First-principles data

zinc-blende AlAs in F-43m, C on As's site next to O on As's site, in its lowest form at each charge; DD-r²SCAN (remark: not checked against measurements); algebraically smallest eigenvalue of P_ij, the elastic dipole tensor, in the 0 charge state (positive if the crystal expands) -28.3 eV; intermediate eigenvalue of the elastic dipole tensor in charge state 0 (positive for lattice expansion) -28.2 eV; P_1 in the 0 charge state (elastic dipole principal values ordered P_1 ≥ P_2 ≥ P_3, positive for dilatation of the crystal) -13.0 eV
diamond cubic elemental silicon, Ga at a substitutional site, 1E20 defects/cc, defect charge -1, free-carrier scattering off; PBEsol (partly with r²SCAN force constants) + T-matrix and Boltzmann transport (remark: the same calculation in r2SCAN missed its lab check on dopants that give free carriers); reduction in lattice thermal conductivity at 300 K 38 %; thermal resistivity increment ΔW (300 K) 4.7 m K/kW
hexagonal lanthanum sesquioxide, pair made of an Al-on-La substitution and a native O interstitial, ground-state structure at each charge state q; DD-r²SCAN (remark: the pair may not be bound; not checked against measurements); E(+1/0) - E_VBM 1.46 eV; pressure dependence of the (+1/0) level above E_V, d(E_T − E_V)/dP -37 meV/GPa; ∂(E_CBM − ε(+1/0))/∂P 40 meV/GPa
Cu in Fm-3m, (354) surface, unreconstructed, vicinal to (111); DFT (PBEsol) (remark: not checked against measurements); vacuum work function 4.69 eV [experiment: Cu (Fm-3m): work function 4.5 eV (approximate)]
amorphous InGa3Zn2O8 with an amorphous HfO2 overlayer, Ga atom (bonded to 5 O at 1.89 to 2.03 Å; 0.2 Å into the amorphous InGa3Zn2O8 from the interface) in a stack; r²SCAN ΔSCF on HSE06 geometries (remark: atoms' shifts narrowly missed their lab check; one small model of the interface); Ga 2p XPS peak shift towards higher binding energy from the average position inside the amorphous InGa3Zn2O8 -0.05 eV
HCl adsorbed on Mo(110) with an O precoverage of 10.7 nm⁻², cell cross-section 1.12 nm^2; rev-vdW-DF2 (remark: an adsorbed state may be short-lived; the layer has a lower arrangement that the search missed); intramolecular Cl–H bond length of the adsorbed species 1.31 Å
nitrogen incorporated in place of oxygen in an amorphous Ga-Zn-O network (Ga-to-Zn ratio of 1 to 5), in place of an O atom that was bonded to four Zn atoms at 1.82, 2.05, 2.12 and 2.18 Å; DD-PBE0 (remark: a learned potential made the glass; not checked against measurements, and a related check on crystals missed; one site in one model); E_CBM - E(+1/-1) 1.76 eV; E(+1/-1) - E_VBM 1.80 eV
amorphous In-Ga-Zn-O (In:Ga:Zn = 2:1:1), O atom (bonded to 2 In and 2 Zn; 2.89 Å from the defect) at an O vacancy (charge 0; the missing O was bonded to 3 In and 1 Zn; nearest metals Zn at 1.7 Å, In at 2.1 Å, In at 2.1 Å, In at 2.6 Å and In at 3.5 Å); HSE06 on r²SCAN geometries (remark: such values missed their lab check; a learned potential made the glass); C_Q(¹⁷O) 1.71 MHz
gaseous SnH(OH)3, name: hydridotrihydroxotin; ωB97X-D3(BJ); E_ZPE 1.268 eV; harmonic wavenumber of the lowest-frequency vibration 107 1/cm; highest vibrational frequency in the harmonic approximation 3893 1/cm
CsCl-type MgRh in Pm-3m, r2SCAN structure; r²SCAN with spin–orbit coupling + Boltzmann transport with a constant mean free path (remark: the same calculation in r2SCAN missed its lab check); low-field ordinary Hall constant at 295 K (positive if hole-like) 0.955 ×10⁻¹⁰ m³/C
a-InGaZnO4 model prepared by cooling at 270 K/ps, O atom (bonded to 2 In, 1 Ga and 1 Zn; 3.48 Å from the defect) at an O vacancy (charge 0; the missing O was bonded to 1 In and 2 Ga; nearest metals Ga at 1.4 Å, Ga at 1.5 Å, In at 2.3 Å, In at 3.3 Å and In at 3.7 Å); LAK on r²SCAN geometries (remark: such values missed their lab check; a learned potential made the glass; includes a lasting rearrangement of the glass); C_Q(¹⁷O) -2.40 MHz
reaction AlH2F(a) → AlH2(a) + F(a) on Al-terminated γ-TiAl(110); RPBE//rev-vdW-DF2 (remark: this method puts whole depositions too far uphill; a bond is so stretched that an adsorbate may be little more than its pieces); reaction energy at infinite separation of the adsorbed species 0.48 eV
dissociation of SiCl2OC(CH3)(CHC(CH3)(O))* into acac* and SiCl2* on Si-terminated CoSi2(111), acac: acetylacetonate; rev-vdW-DF2 (remark: not checked against measurements); reaction energy at infinite separation of the adsorbed species 0.54 eV
CsCl-type LuPd in Pm-3m; r²SCAN with spin–orbit coupling (remark: not checked against measurements); combined area of the spin-up and spin-down Fermi surfaces 36.0 Å⁻²; ⟨v_F⟩ 8.62 ×10⁵ m/s; DOS at E_F 0.528 states/(eV atom)
tetragonal (P42/nmc) ZrO2 with Gd on 6.25% of the cation sites, Ga on 6.25% of the cation sites and compensating vacancies on 3.12% of the O sites, stress-free, one quasi-random Zr28Gd2Ga2O62 cell; r²SCAN+rVV10; volume per cation 33.57 Å³
S substituting for Si at the metastable form of the coincidence interface of C54 TiSi2(001) with N-terminated wurtzite AlN(000-1), substituting on the most open Si site, one solute atom per 0.79 nm², matched at 4:9 surface cells, rotated by 0.1°, AlN strained by 2.5% and 1.9%, with a the shortest axis and c the longest; DFT (r2SCAN) (remark: not checked against measurements; an idealized interface, with no sites tried inside the AlN; the clean interface may be only metastable; the solute relaxes over 1 Å off that site); ΔE_seg from a substitutional site in bulk TiSi2 (negative = attractive) -0.34 eV
one Mn atom on free-standing monolayer 1H-MoSe2 with O in place of one Se of the upper face, at the transition state for passing through; r²SCAN+rVV10; nearest-neighbour Mn–Mo distance 2.36 Å; E_def of the sheet 5.30 eV
zinc blende gallium monophosphide, As interstitial, in the lowest-lying minimum on its diffusion path; hybrid DFT (HSE06) (remark: a rival form or path lies close; not checked against measurements); lowest principal elastic dipole moment at charge -1 and E_F = E_v (positive sign: defect expands the lattice) 10.4 eV; intermediate principal value of the elastic dipole tensor (positive = expansive) for charge state -1, Fermi level at the VBM 13.5 eV; largest principal value of the elastic dipole tensor in charge state -1 with the Fermi level at the VBM (positive for lattice expansion) 20.5 eV
gas-phase reaction SiMe2(OMe)2 → SiHMe2(OMe) + HCHO; CCSD(T)//PBE0-D3(BJ) (remark: not checked against measurements); Δ‡H at 298 K (one step) 307.3 kJ mol⁻¹
the gas-phase dissociative ionization e⁻ + OCH2CF3 → CF3CHO⁺ + H + 2 e⁻, parent molecule: 2,2,2-trifluoroethoxyl radical; CCSD(T)//ωB97X-D3(BJ) (remark: not checked against measurements); thermochemical reaction threshold ΔE(0 K) 12.15 eV
dissociation of an isolated SnBr3I molecule into SnBr2I and Br⁻ upon capture of a free electron; ωB97M-V//ωB97X-D3(BJ) (remark: not checked against measurements); thermochemical reaction threshold ΔE(0 K) -0.38 eV
interstitial H near the interface of pseudomorphic Si0.5Ge0.5 on Si(001), 8.1 Å into the Si0.5Ge0.5 from interface 1, bonded to 1 Ge + 1 Si at charge +1, bonded to 1 Si at charge -1; hybrid DFT (HSE06) (remark: one site in one model; one charge is only metastable; this method missed its lab check); defect transition level (0/-1) above E_V of Si0.5Ge0.5 -0.04 eV; distance below the Si0.5Ge0.5 CBM of the Fermi level at which charge states 0 and -1 have equal formation energy 0.78 eV; thermodynamic charge-state transition energy (0/-1) from the top of the silicon valence band 0.47 eV; depth of the (0/-1) transition level below the Si conduction band edge 0.66 eV
gas-phase dissociative electron attachment e⁻ + AlMe(SiMe3) → AlMe + SiMe3⁻; ωB97M-V//ωB97X-D3(BJ) (remark: not checked against measurements); thermochemical reaction threshold ΔE(0 K) 0.37 eV
freestanding HfO2 membrane with (100) faces and 6 cation layers, derived from the antipolar orthorhombic Pbca polymorph, clean (2×1) slab, indexed to a 10.0 Å × 5.2 Å × 5.0 Å cell; r²SCAN+rVV10 (remark: not checked against measurements); average bond length of 2-fold coordinated surface O 1.96 Å; average net atomic charge (Bader) of surface oxygen with 2 cation neighbors -1.22 e; average bond length of 3-fold coordinated surface O 2.12 Å; average net atomic charge (Bader) of surface oxygen with 3 cation neighbors -1.34 e; average bond length of 4-fold coordinated surface O 2.21 Å; average net atomic charge (Bader) of surface oxygen with 4 cation neighbors -1.37 e
breaking of the Si-O bond in a cluster model of SiO2, Si(OSiH3)F2-OSiH3, on reaction with HF in the aqueous phase, 2 additional explicit water molecules, 1 M etchant, associative mechanism; ωB97M-V/SMD//B3LYP-D4 (remark: this method missed its lab check); electronic complexation energy (reactant complex minus separated reactants) -30.8 kJ mol⁻¹; ΔE_elec of TS1 (Si–F formation, H transfer) vs. separated reactants -23.0 kJ mol⁻¹; electronic energy of the first intermediate (adduct) relative to the separated reactants -39.0 kJ mol⁻¹; electronic energy of TS2 (H transfer) relative to the separated reactants -27.1 kJ mol⁻¹; electronic energy of the adduct intermediate IM2 with respect to the separated reactants -31.2 kJ mol⁻¹; relative electronic energy of TS3 (Si-O scission, separated reactants set to zero) -23.2 kJ mol⁻¹
scission of surface-bound CHCHCHC into surface-bound CHCHC and CH on Ru(0001); r²SCAN+rVV10//rev-vdW-DF2 (remark: not checked against measurements); reaction energy at infinite separation of the adsorbed species -0.10 eV
aqueous-phase ligand substitution step [TiO(OH)4]²⁻ + HF ⇄ [TiOF(OH)3]²⁻ + H2O; DLPNO-CCSD(T)/CBS//B3LYP-D4 plus ωB97M-V/SMD solvation with no outer waters (remark: not checked against measurements, and ωB97M-V/SMD's mean absolute error on binding constants is 8.1 log units); log K at 25 °C 12.7
surface reaction CHCHCHCHCH(ads) + O(ads) → CHCHCHCHC(ads) + OH(ads) on Co(0001); r²SCAN+rVV10//rev-vdW-DF2 (remark: the same calculation in rev-vdW-DF2 missed its lab check); E_a relative to separately adsorbed reactants 1.22 eV
clean (110) facet of W, tricarbonyl(cycloheptatriene)molybdenum adsorbed on a full inhibitor layer of acetic acid (bound by AcOH → C2H3O2* + ½ H2; 7.4 per nm²), at a gas pressure of 10 Pa, in a 1.48 nm² simulation cell; transition-state theory on rev-vdW-DF2//r²SCAN+rVV10 (remark: not checked against measurements; with estimated vibrations); log10 of the equilibrium fractional coverage by the intact molecule at 250 °C, ignoring reactions -9.4
amorphous Ta2O5 with 4.7 OH/nm², reaction [C4H9S]* + HfCl4 → Cl* + [C4H9S]HfCl3* at a full inhibitor layer of butanethiol (bound by BuSH + OH* → C4H9S* + H2O; 3.1 per nm²), less one molecule per cell,, simulation cell cross-section 1.27 nm²; optB88-vdW//r²SCAN+rVV10 (remark: not checked against measurements; an unconfirmed saddle; one patch of a glass that a learned potential made; the slab has a lower form); E_TS relative to the separated reactants -1.13 eV; activation energy E_a referenced to the adsorbed state 0.70 eV
loss of Cl from Al(CH3CH(CH2)CH3)2Cl* to form Al(CH3CH(CH2)CH3)2* + Cl* on the IrAl(110) facet with a mixed aluminum–iridium top layer; harmonic transition-state theory on r²SCAN+rVV10//rev-vdW-DF2 (remark: the same calculation in rev-vdW-DF2 missed its lab check on barriers; the saddle has no imaginary mode on a rigid slab; the saddle is mainly another motion than the bond's breaking); log₁₀(k_−1/s⁻¹), reverse step, per site with θ = 1 for each reacting adsorbate, T = 300 °C 12.1; log₁₀ of the surface reaction probability per collision from the gas phase at 300 °C 0.0
amorphous In-Ga-Zn-O (In:Ga:Zn = 2:2:1), O atom (bonded to 3 In; 3.28 Å from the defect) at interstitial H (charge +1; as a hydroxyl; nearest metals Zn at 2.5 Å, Zn at 2.6 Å, Ga at 2.7 Å, In at 2.7 Å and In at 2.9 Å); HSE06 on r²SCAN geometries (remark: such values missed their lab check; a learned potential made the glass); C_Q(¹⁷O) 5.94 MHz